First-principles data

Compound; Space group; Theory; Result
SnSi₅N₈; R-3m; PET-OMat-S (machine-learned potential); "Voigt–Reuss–Hill shear modulus 205.2 GPa; Hill Young's modulus EH 484.5 GPa; single-crystal elastic constant C11 560.1 GPa; single-crystal elastic constant C12 124.7 GPa; single-crystal elastic constant C13 83.95 GPa; single-crystal elastic constant C33 569.5 GPa"
Au₄Ga₇Al; Amm2; PET-OMat-S (machine-learned potential); "Voigt–Reuss–Hill shear modulus 18.31 GPa; Hill Young's modulus EH 50.74 GPa"
rock-salt scandium nitride; -; PET-OMat-S (machine-learned potential); "Voigt–Reuss–Hill shear modulus 151.8 GPa; Hill Young's modulus EH 361.9 GPa; single-crystal elastic constant C11 377.7 GPa; single-crystal elastic constant C12 104.8 GPa; single-crystal elastic constant C44 163.0 GPa; VRH Poisson's ratio 0.192"
Sn₂Pb₂Se₃Te; P4/mmm; DFT (LDA); "Voigt–Reuss–Hill shear modulus 33.20 GPa; Hill Young's modulus EH 83.02 GPa; single-crystal elastic constant C11 149.2 GPa; single-crystal elastic constant C12 8.70 GPa; single-crystal elastic constant C13 8.46 GPa; single-crystal elastic constant C33 149.2 GPa"
NdAuPb; P6₃mc; MACE-MPA-0 (machine-learned potential); "Voigt–Reuss–Hill shear modulus 33.97 GPa; Hill Young's modulus EH 87.01 GPa; single-crystal elastic constant C11 131.8 GPa; single-crystal elastic constant C12 70.86 GPa; single-crystal elastic constant C13 39.99 GPa; single-crystal elastic constant C33 72.74 GPa"
FeCoAl2; Fm-3m; MACE-MPA-0 (machine-learned potential); "Voigt–Reuss–Hill shear modulus 120.9 GPa; Hill Young's modulus EH 296.1 GPa; single-crystal elastic constant C11 297.6 GPa; single-crystal elastic constant C12 119.9 GPa; single-crystal elastic constant C44 148.6 GPa; VRH Poisson's ratio 0.225"
Pd₃Bi₂Se₂; R-3m; SevenNet-l3i5 (machine-learned potential); "Voigt–Reuss–Hill shear modulus 19.65 GPa; Hill Young's modulus EH 53.83 GPa; single-crystal elastic constant C11 82.94 GPa; single-crystal elastic constant C12 50.19 GPa; single-crystal elastic constant C13 58.22 GPa; single-crystal elastic constant C33 146.7 GPa"
PTaF₈; Cmmm; PBE+D3(BJ); "Voigt–Reuss–Hill shear modulus 6.49 GPa; Hill Young's modulus EH 16.65 GPa"
Sc₄InN₅; R-3m; SevenNet-l3i5+D3(BJ) (machine-learned potential); "Voigt–Reuss–Hill shear modulus 121.8 GPa; Hill Young's modulus EH 303.5 GPa; single-crystal elastic constant C11 375.1 GPa; single-crystal elastic constant C12 116.3 GPa; single-crystal elastic constant C13 110.9 GPa; single-crystal elastic constant C33 364.2 GPa"
zirconium germanate; P2₁/c; MACE-MPA-0+D3(BJ) (machine-learned potential); "Voigt–Reuss–Hill shear modulus 97.19 GPa; Hill Young's modulus EH 249.4 GPa; VRH Poisson's ratio 0.283; polycrystalline longitudinal sound velocity 7.567 km/s; S-wave velocity of the polycrystalline material 4.163 km/s; Debye temperature from elastic wave velocities 616.6 K"
HgZnSSe; R3m; PET-OMAD-S (machine-learned potential); "Voigt–Reuss–Hill shear modulus 20.71 GPa; Hill Young's modulus EH 55.58 GPa; single-crystal elastic constant C11 85.51 GPa; single-crystal elastic constant C12 39.89 GPa; single-crystal elastic constant C13 41.96 GPa; single-crystal elastic constant C33 113.3 GPa"
BaPbNb₂O₆; Fm-3m; MACE-MPA-0 (machine-learned potential); "Voigt–Reuss–Hill shear modulus 56.48 GPa; Hill Young's modulus EH 152.3 GPa; single-crystal elastic constant C11 274.1 GPa; single-crystal elastic constant C12 113.2 GPa; single-crystal elastic constant C44 44.43 GPa; VRH Poisson's ratio 0.348"